Simulation summary

intermetallic VIrCoSn (F-43m), keeping the MnIrCoSn lattice / PBEsol+DMFT / largest lasting moment of a d shell in the paramagnet: 1.289 μB / largest instantaneous moment of a d shell: 2.153 μB
Cu2GeS3 (Imm2), +1.5% biaxial strain in the (001) plane, other dimensions held / r2SCAN / density of states within about 0.2 eV of the Fermi level: 0.077 states/eV per atom
magnesium cobalt iron boride MgCoFe2B (P4/mmm) / PBEsol / formation energy: 0.00 eV/atom
copper tin telluride Cu2SnTe3 (Imm2), at p = 2 GPa / v2-sregTM / density of states within about 0.2 eV of the Fermi level: 0.089 states/eV per atom
Hf3ZrS8 (R-3m), +1.2% uniaxial strain along [1-100] / rev-vdW-DF2 / hole mass (harmonic mean over directions): 0.753 m_e / energy relative to the unstrained cell: 1.232 meV/atom / uniaxial stress, positive in tension: 1.542 GPa
silver copper sulfide Ag2CuS2 (P2_1/c) / PET-OMAD-S (machine-learned potential) (remark: without LO-TO splitting) / highest zone-center phonon frequency: 310 cm-1
platinum bismuth selenide PtBiSe (Pmn2_1) / rSCAN / density of states within about 0.2 eV of the Fermi level: 0.526 states/eV per atom
potassium copper hydride KCuH3 (I4/mmm) / HSEsol (remark: doubtful) / mean electron effective mass: 0.30 m_e
intermetallic NbW5 (C2/m) / HSE12s / density of states within about 0.2 eV of the Fermi level: 0.299 states/eV per atom
C12H6N2O2S2 (P2_1/c), at p = 2 GPa / HSE06+D3(BJ) (remark: doubtful) / hole mass (harmonic mean over directions): 4.777 m_e
intermetallic VRh (Pmma), keeping the TaRh lattice / N12 / density of states within about 0.4 eV of the Fermi level: 1.445 states/eV per atom
ordered Ge0.2Si0.8C (P3m1), keeping the SnSi4C5 lattice / PET-MAD-S 1.6 (machine-learned potential) / bulk modulus: 159 GPa
CuMnOF3 (P2_1) / r2SCAN / net magnetic moment: 0.00 μB/atom
ordered AgBS0.5Se1.5 (C2), C2 site ordering, fraction of unlike pairs = 33% / HSE06 / energy relative to the C2 order with 50% unlike pairs: 3.382 meV/atom
Sr2CuZn2Sb3 (P63/mmc), at 1.5 GPa / r2SCAN / lattice constant a: 4.485 Å / lattice constant c: 23.98 Å / density: 5.842 g/cm³ / mean distance to the nearest neighbour: 2.818 Å / shortest distance from Zn to its first shell of neighbours: 2.689 Å / longest distance from Zn to its first shell of neighbours: 2.767 Å
titanium cobalt germanide Ti2CoGe2 (C2/m), at p = 15 GPa / r2SCAN / lattice constant a: 9.149 Å / lattice constant b: 3.701 Å / lattice constant c: 8.915 Å / density: 7.344 g/cm³ / mean distance to the nearest neighbour: 2.362 Å / mean distance from the Ti site to its first shell of neighbours: 2.768 Å